DFT results

Co2Fe13Rh5(107) surface (I4/mmm); DFT-r2SCAN; γ_surf: 2.63 J m-2
Hg2PoTe(331) surface (Cmmm); r2SCAN+rVV10; γ_surf: 0.17 J m-2
BeThN2 (I-42d), (211) surface; DFT-r2SCAN (remark: perhaps lowered by a distortion); γ_surf: 0.33 J m-2
Li15Mn4O13P7(001) surface (P2); DFT-r2SCAN; γ_surf: 0.65 J m-2
Fe4ScSi2(100) surface (Pnnm); DFT-r2SCAN; γ_surf: 2.27 J m-2
Bi3Fe(103) surface (Pnma); r2SCAN+rVV10; γ_surf: 0.33 J m-2
As4Ga7GeNi12(10-10) surface (P-6m2), spin-unpolarized; DFT-r2SCAN; γ_surf: 1.34 J m-2
O2Sr(511) surface (Pa-3); DFT-r2SCAN (remark: perhaps lowered by a distortion); γ_surf: 0.58 J m-2
Hf4N8Sc3(010) surface (C2/m); DFT-r2SCAN; γ_surf: 1.38 J m-2
Ba2Fe3O8(31-1) surface (C2); r2SCAN+U (remark: perhaps lowered by a distortion); γ_surf: 0.84 J m-2
Al2O3 (P61), (10-10) surface; DFT-r2SCAN; γ_surf: 1.56 J m-2; vs experimental value: Al2O3 (phase not stated): mean surface energy = 0.905 J/m² (polycrystal)
CuGeMn4(103) surface (P4/mmm); DFT-r2SCAN; γ_surf: 1.49 J m-2